DFT results

According to VASP (PBEsol), 4H-SiC grown at T = 1700 °C with anion share 1 and doped with Ga to 10^17 cm^-3 has a log10 of the hole concentration in cm⁻³ of 16.73, an acceptor depth of 0.160 eV and a supersaturation of the dopant of -0.964 eV.
According to PBE, with faces that PET-OMat relaxed and DFT didn't, hexagonal Zr2Be2I (space group P-6m2, no. 187) (face: (0 0 1)) has a nanoparticle formation energy at a size of 5 nm, from slabs relaxed only with a machine-learned interatomic potential of -0.216 eV atom⁻¹.
At the PBEsol level, rhombohedral ZrTiN2 (space group R-3m, no. 166) (compare: mixture) shows a V_0 (PBEsol) of 10.55 A^3/atom and a PBEsol formation enthalpy ΔH_f at 0 K of -1.877 eV atom⁻¹.
At the HSE06+D3 level, trigonal ThAl2As2Te2 (space group P-3m1, no. 164) shows a magnetization M of 0.00 Bohr magnetons per atom.
According to r2SCAN+rVV10, interstitial Ag in defect chalcopyrite CdIn2Se4 (space group I-4) has an Ag–host binding energy for a single guest atom of -1.10 eV, a volume occupied by a single inserted Ag atom of 33.9 Å3 and a net cell magnetic moment change ΔM for one added Ag atom of 0.00 Bohr magnetons.
At the r2SCAN level, PdAuSn2 (space group Pnnm) shows a density of 10.50 g/cm3, a signed distance to the hull of all other phases (positive above) of 9 meV/atom, an energy of cohesion of 3.80 eV atom⁻¹ and an electronic density of states at the Fermi level N(E_F) of 0.35 per eV per atom.
According to r2SCAN, rhombohedral Li2Ni2O3 (space group R-3m, no. 166) has an area-averaged γ of the equilibrium crystal shape (ECS) of 0.73 J m⁻², a surface area fraction of the dominant form on the equilibrium crystal shape of 55 %, a Wulff shape flatness of 2.19, an elongation of the Wulff shape of 1 and a formation energy E_f of 5 nm NPs of -1.446 eV atom⁻¹.
At the r2SCAN+U level, Ruddlesden-Popper Sr2CoO4 (remark: the magnetic order is undecided) shows a maximum on-site magnetic moment of 2.51 Bohr magnetons, a saturation magnetic polarisation J_s of 0.38 T, a Fermi-level spin polarization magnitude of 100 % and an E(lowest non-FM order) − E(FM) of 2 meV per magnetic atom.
At the r2SCAN level, an orthorhombic BaPd2Si(0 0 1) slab (space group Pmmn, no. 59) shows a WF of 1.56 eV.
At the r2SCAN+rVV10 level, tetragonal TaO2F (space group P4/mmm, no. 123) shows an atomic volume of 15.0 A^3/atom.
At the PBE level, tetragonal ThCr2Si2 (space group I4/mmm, no. 139) shows an atomic volume of 17.4 A^3/atom.
According to DD-r2SCANH with spin-orbit coupling, cubic double perovskite Sr2AlSbO6 has a calculated energy gap of 5.65 eV.
According to r2SCAN+rVV10, the (0001) surface of Be2AsI (space group P-3m1) has an ionization potential (semilocal DFT) of 2.59 eV and a semi-local DFT electron affinity (EA) of 2.17 eV.
At the HSE06 level, monoclinic NaErCl4 (space group P2/c, no. 13) (remark: 4f levels left out) shows a calculated smallest direct gap of 6.43 eV.
According to r2SCAN, monoclinic Y2O2(CO3) (space group Cm, no. 8) has a magnetization M of 0.00 Bohr magnetons per atom.
At the r2SCAN+rVV10 level, orthorhombic Li2PdCl6 (space group Fddd, no. 70) shows a ΔE_f of -1.31 eV atom⁻¹.
According to VASP (PBEsol, Makov-Payne), fourfold vacancy beside Mg in HfO2 at Δμ(O) = −3 eV has a first-electron trap depth of 1.08 eV, a first-electron lattice relaxation energy E_rel of 1.09 eV and an effective U of 0.394 eV.
According to r2SCAN, CaAl2ThO6 (space group Pmc21) has a calculated smallest direct gap of 5.12 eV.
At the HSE06 level, monoclinic Ba5Cd4Zn6O15 (space group C2/m, no. 12) shows a calculated smallest direct gap of 2.98 eV.
At the r2SCAN+rVV10 level, the (1 1 1) surface of blue gold (AuIn2) shows a surface energy of 0.85 J m⁻².
According to r2SCAN+rVV10, orthorhombic PdPb3 (space group Cmce, no. 64) has a ΔE_f of -0.18 eV atom⁻¹.
According to r2SCAN+U, cubic Ba2CaCrO6 (space group Fm-3m, no. 225) has a magnetization M of 0.00 Bohr magnetons per atom.
According to HSE (33% exact exchange) defect energies in mass action, GaAs–GaSb alloy (50% GaSb) doped with Zn to 10^18.17 cm⁻³, grown at 430 °C, anion share 0.6 and a hydrogen partial pressure of 10^−1 bar, with a post-growth anneal at 400 °C (remark: an upper limit) has a common logarithm of the compensating charge per cubic centimetre of 12.
According to r2SCAN, the (10-11) surface of Ti2HgN (space group P63/mmc) has a surface energy of 1.82 J m⁻².